Computed values

HISS predicts that C6Si5Sn (space group #157) has a calculated smallest valence-to-conduction band gap at the same k-point of 3.772 eV.
PBEsol predicts that Au4CuSn3 (space group #25) has a formation enthalpy of -0.07 eV atom⁻¹.
SevenNet-0+D3(BJ) (machine-learned potential) gives Ag2Cl3Cs (space group #71) an average volume per atom of 27.9 Å^3/atom.
r²SCAN+rVV10 gives GeNiO6Pt (space group #8) a conduction-band effective mass of 1.78 m₀.